P63mc ZnO(0001)A on Fd-3m Si(111), fit 2 was studied in r2SCAN+rVV10 with HSE06 band edges (remark: this method missed its lab check), where its conduction offset (film less substrate) equals 0.36 eV.